| crystal | space group | case | functional | remark | result |
|---|---|---|---|---|---|
| Si(100)-(2×1):H with one H per dimer atom | - | etch step (*Si)2(*SiH)SnF + HF(g) + H2O(g) → (*Si)2SnF2 + *SiH2 + H2O(g) (HF breaking the Sn-Si dimer bond, with H2O as the proton's relay; Sn in place of the reacting Si atom), 1.18 nm² cell | r²SCAN+rVV10 | its k-points omit Γ, so the gap may be too wide | position of the slab's highest filled level prior to reaction, with the vacuum level set to zero -5.59 eV; slab LUMO energy vs. vacuum before the reaction step -3.97 eV; highest occupied energy level of the slab relative to vacuum after the reaction step and removal of any gaseous product -5.71 eV |
| AB-type thermal ALD of Mo on Mo(110) (A = Mo(PhMe)2, B = NH$_3$) | - | doses: 10 Pa for 2 s then 100 Pa for 10 s, with 5 s purges | a mean-field microkinetic model on optB88-vdW//rev-vdW-DF2 (worse than guessing on published processes) | this model missed its lab check; the model has no sink for the precursor's carbon, so any that stays limits growth; no growth of Mo, with solid MoN favoured; that may be false, as this functional puts deposition too far uphill; not yet steady | net growth per cycle (GPC) of Mo at 100 °C 0.00 atoms/nm² |
| bare m-HfO$_2$($\bar{1}$11) with adsorbed N$_2$H$_4$ | - | coverage 0.76 per nm², intact | HSE06-D3//r²SCAN+rVV10 | - | ΔE$_{ads}$ (negative means binding) -1.97 eV |
| reaction MoO2Cl2(g) + 5 SiH3Cl(g) → MoSi2(s) + SiCl2(g) + 2 SiO(g) + 5 H2(g) + 5 HCl(g) | - | - | r²SCAN+rVV10//rev-vdW-DF2 | this method missed its lab check, putting depositions too far uphill | ΔE$_{rxn}$ (electronic) 6.02 eV; Gibbs free energy of reaction at 200 °C and 1 bar partial pressure of each gas 1.70 eV; Gibbs free energy of reaction at 300 °C and 1 bar partial pressure of each gas 0.88 eV; Gibbs free energy of reaction at 400 °C and 1 bar partial pressure of each gas 0.05 eV |
| bare (111)-oriented copper surface | - | surface Cu atom (bonded to H and 9 Cu, and to Si of the adsorbate; 0.1 Å above the adsorbate-free surface's top heavy atom; one of 2 alike) beside intact adsorbed SiH3Me, coverage 1.14 per nm² | r²SCAN ΔSCF on r²SCAN+rVV10 geometries | its lab check passed, but had no case like this | BE(Cu 2p3/2) relative to the Fermi edge with single-line experimental calibration 933.35 eV; ΔE$_B$(Cu 2p3/2) relative to the substrate line 0.54 eV; initial-state part of BE(Cu 2p3/2) − BE(substrate Cu 2p3/2) 0.76 eV; Cu 2p3/2 core-level shift from the substrate line (final-state part only) -0.22 eV |
| a-In-Ga-O (cation ratio In:Ga = 2:1) | - | O atom (bonded to 1 In and 3 Ga; 3.98 Å from the defect) at an O vacancy (charge 0; the missing O was bonded to 2 In and 1 Ga; nearest metals In at 1.5 Å, In at 1.8 Å, Ga at 1.9 Å, Ga at 3.5 Å and In at 3.6 Å) | r²SCAN | such values missed their lab check; a learned potential made the glass | C_Q(¹⁷O) 2.43 MHz; quadrupolar asymmetry 0.89 |
| a single F adatom on bare NiSi(010), in the setting Pnma, whose b is the shortest axis | - | - | transition-state theory on rev-vdW-DF2 with r²SCAN+rVV10's prefactor | the same calculation in r2SCAN+rVV10 missed its lab check on barriers; probably depends on the cell's size; the thin slab distorts; the surface is metastable, as it has a lower form | site-to-site jump frequency per path along the easiest direction at 25 °C 0.016 s⁻¹; site-to-site jump frequency per path along the easiest direction at 100 °C 13 s⁻¹; site-to-site jump frequency per path along the easiest direction at 250 °C 29000 s⁻¹; site-to-site jump frequency per path along the easiest direction at 400 °C 2.1e+06 s⁻¹ |
| reaction Al(CH3CH(CH2)CH3)2* → Al(CH3CH(CH2)CH3)* + CH3CH(CH2)CH3* on Al-terminated Al3Ti(110) | - | - | RPBE//rev-vdW-DF2 | this method puts whole depositions too far uphill | surface reaction energy ΔE, each adsorbate in its own cell -0.10 eV |
| gas-phase dissociative ionization e⁻ + AsH2(NMe2) → AsH(NMe2)⁺ + H + 2 e⁻ | - | - | r²SCAN-D4//ωB97X-D3(BJ) | not checked against measurements | minimum energy thermochemically required for the reaction at 0 K 9.56 eV |
| H_i defect in amorphous In-Ga-Zn oxide, cation ratio In:Ga:Zn = 5:1:6 | - | 162-atom sample no. 6, Fermi level at the conduction band minimum, against ½H2 | HSE06 | a learned potential made the glass; the activation energy is too high, to judge by measurements | sum of the lowest formation energy and the long-range migration barrier, charge +1 0.17 eV |
| elementary step C$_2$H$_5$* + * → C$_2$H$_4$* + H* on CoSi$_2$(111) with Si termination | - | - | rev-vdW-DF2 | this method missed its lab check; the barrier may be too low, as DFT didn't follow the whole path | activation energy from the adsorbed reactant 1.27 eV |
| bare monoclinic ZrO2(-111) | - | C atom (bonded to O and Mo, and to O of the surface) of intact adsorbed Mo(CO)6, coverage 0.75 per nm² | HSE06 ΔSCF on r²SCAN+rVV10 geometries | not checked against measurements | core-level C 1s binding-energy shift (relative to C bonded to O and Mo in gaseous hexacarbonylmolybdenum) -1.48 eV |
| (0001)-oriented β-Si$_3$N$_4$ with 6.0 NH$_2$ and 6.0 NH surface species per nm² | - | loss peak (mostly the antisymmetric N-H stretch of weakly hydrogen-bonded NH2 bonded to Si) in the infrared difference spectrum (after less before, reacting groups only, field normal to the surface, 20 cm-1 line width) of the step N-H* + SiH3(NiPr2) → N-SiH3* + HNiPr2, 1.5 nm² cell | r²SCAN+rVV10 | not checked against measurements; the product may have lower forms | IR int. loss (normalized per cell, height-matched single line) 4.8 km/mol |
| hexagonal wurtzite AlN(0001) slab between the O-terminated (101) surfaces of two RuO$_2$ electrodes shorted together | - | 8 cation planes thick, rutile RuO2 strained to fit the film, single domain, at the interface that the polarization points away from | r²SCAN+rVV10 | not checked against measurements; an electrode reconstructed; an interface reacted | number of contacts from film Al to electrode Ru, normalized by interface area 12.0 per nm²; d$_{min}$(Al_film–Ru_electrode) 3.02 Å; mean interfacial bond length between film Al and electrode Ru 3.12 Å |
| α-cristobalite SiO$_2$(101) surface with a single-silanol density of 4.9 nm⁻² | - | HfCl4 adsorbed, 1.63 nm² cell, gas at 10 Pa | transition-state theory on optB88-vdW//r²SCAN+rVV10 | not checked against measurements | log10 of the equilibrium fractional coverage by the intact molecule at 250 °C, ignoring reactions -3.8 |
| H$_3$PO$_4$-assisted hydrolysis of the Si–Ge bond in the SiGe cluster model SiH$_2$(GeH$_3$)-GeH$_3$ in aqueous solution | - | 3 further explicit waters, etchant at 1 mol/L, direct path with no adduct | LC-ωPBE-D3(BJ)/SMD//B3LYP-D4 | this method missed its lab check; the change with temperature is unreliable; ωB97M-V's barriers for Ge and SiGe are far above those from measured etch rates | log10 of the Eyring rate constant per bond (s⁻¹) at 80 °C and 1 M etchant -10.2; log10 of the Eyring rate constant per bond (s⁻¹) at 160 °C and 1 M etchant -7.7 |
| dissociative attachment of a free electron to IrOI$_2$ (gas phase, products IrOI⁻ and I) | - | - | B2GP-PLYP-D3(BJ)//ωB97X-D3(BJ) | not checked against measurements; includes a large, rough spin-orbit shift; a ground state's spin is unsure; spin-contaminated | minimum energy thermochemically required for the reaction at 0 K -0.10 eV |
| adsorbed BHCl$_2$ on Co(0001) | - | - | rev-vdW-DF2 | - | minimum bond length from adsorbed-species chlorine to surface cobalt 2.40 Å; minimum bond length from adsorbed-species boron to surface cobalt 2.03 Å; minimum bond length from adsorbed-species hydrogen to surface cobalt 1.69 Å; Cl-B bond length of the adsorbed species 1.88 Å; B-H bond length of the adsorbed species 1.30 Å |
| ruthenium aluminide | Pm$\bar{3}$m | free-standing (110) nanofilm (thickness 0.63 nm), 3 atomic layers, with 7.9 O atoms/nm² adsorbed in an ordered layer on the top face | r²SCAN | not checked against measurements; magnetic here, unlike the bulk, perhaps spuriously | oxygen adsorption energy ΔE$_{ads}$ per adatom (referenced to ½ O$_2$, negative if favorable, without zero-point correction) -3.29 eV |
| non-crystalline RuO$_2$ skin on Ru(0001) carrying 3.8 OH groups per nm² (native oxide of ruthenium, modelled) | - | reaction MoOCl4 → MoOCl3* + Cl*, 1.57 nm² cell | r²SCAN+rVV10 | this method missed its lab check on barriers; a lower path may exist; a structure isn't fully relaxed; one patch of a glass that a learned potential made | TS energy relative to separated reactants -1.63 eV |
| the aqueous cleavage of the Si-N bond of Si(NHSiH3)2F-NHSiH3 (a cluster model of silicon nitride) by water (helped by H3PO4) | - | 3 further explicit waters, etchant at 1 mol/L, associative path | r²SCAN-D4/SMD//B3LYP-D4 | this method missed its lab check; ωB97M-V's Si-N barriers are far below those from measured etch rates | Δ‡G at 25 °C (greatest increase from the reactants or any preceding local minimum, counting those off the path) 52.7 kJ mol⁻¹; log10 of the Eyring rate constant per bond (s⁻¹) at 25 °C and 1 M etchant 3.6 |
| gas-phase electron-impact dissociative ionization GeH$_2$(NH$_2$)$_2$ + e⁻ → H⁺ + GeH(NH$_2$)$_2$ + 2e⁻ | - | - | r²SCAN-D4//ωB97X-D3(BJ) | not checked against measurements | minimum energy thermochemically required for the reaction at 0 K 16.87 eV |
| Ir | Fm-3m | free-standing 1.16 nm thick (100) film, 6 atomic layers, with 6.7 F atoms/nm² adsorbed in an ordered layer on the top face, 300 K, current along [001] | r²SCAN | not checked against measurements | ballistic conductance per unit width 19.0 G₀/nm; ballistic conductance per unit area 1.27 ×10¹⁵ S/m²; specific ballistic conductance (G/A) divided by its bulk value 0.630; CRTA conductivity divided by the bulk value at identical τ 0.409; ballistic conductance relative to the clean film along the same crystal direction 0.736 |
| LaPd2Si2 | I4/mmm | r2SCAN structure | r²SCAN + spin-orbit coupling + Boltzmann transport with a constant mean free path | the same calculation in r2SCAN missed its lab check | low-field ordinary Hall constant at 295 K for a field applied along the a direction (positive if hole-like) 1.61 ×10⁻¹⁰ m³/C; ordinary weak-field Hall coefficient at 295 K with the field along the c axis (negative for electron-like carriers) -1.47 ×10⁻¹⁰ m³/C; directional mean of the ordinary Hall coefficient for ω$_{cτ}$ ≪ 1 at 295 K (R$_H$ < 0 for electrons) 0.585 ×10⁻¹⁰ m³/C |